First-principles data

At the HSE06 (partly with r2SCAN force constants) + T-matrix and Boltzmann transport level, a sodium interstitial (Na$_{i}$) in 4H-silicon carbide (4H, q = +1, n$_{def}$ = 1×10²⁰ cm⁻³, without phonon-carrier scattering, isotropic average) (remark: the same calculation in r2SCAN missed its lab check on dopants that give free carriers; the defect's scattering is probably a little low; from a small supercell, whose images affect the defect strongly) shows a lattice thermal conductivity κ$_{L}$ at 200 K of 592 W/m-K, a lattice thermal conductivity κ$_{L}$ at 400 K of 214 W/m-K and a lattice thermal conductivity κ$_{L}$ at 600 K of 134 W/m-K.
At the r2SCAN + T-matrix and Boltzmann transport level, a boron substitutional (B$_{C}$) in diamond (carbon) (charge-neutral paramagnetic centers with 1 unpaired electron, N$_{def}$ = 1×10^20 cm^-3) (remark: this method missed its lab check; leaves out scattering by the defect's spin or reorientation; the change in the bonds probably reaches beyond the atoms calculated; rough, as its electronic state depends on the k-points; the force constants are rough; sensitive to a small gap between the defect's levels) shows a lattice thermal conductivity κ$_{L}$ at 200 K of 2450 W/m-K, a lattice thermal conductivity κ$_{L}$ at 400 K of 968 W/m-K and a lattice thermal conductivity κ$_{L}$ at 600 K of 691 W/m-K.
At the PBEsol (partly with r2SCAN force constants) + T-matrix and Boltzmann transport level, aluminum-site vanadium in w-aluminum nitride (charge state +2, free-carrier scattering neglected, defect concentration 1 × 10²⁰ cm⁻³, directionally averaged) (remark: the same calculation in r2SCAN missed its lab check on dopants that give free carriers; the defect's scattering is probably a little low) shows a lattice thermal conductivity κ$_{L}$ at 200 K of 310 W/m-K, a lattice thermal conductivity κ$_{L}$ at 400 K of 142 W/m-K and a lattice thermal conductivity κ$_{L}$ at 600 K of 94.2 W/m-K.